{"compound": "NaBaCdSb", "space_group": "P-43m", "method": "r2SCAN", "energy relative to the F-43m order [meV/atom]": 112.0}
{"compound": "C16H4Br4N4", "space_group": "P-1", "method": "rVV10", "remark": "doubtful", "mean electron mass [electron masses]": 3.09}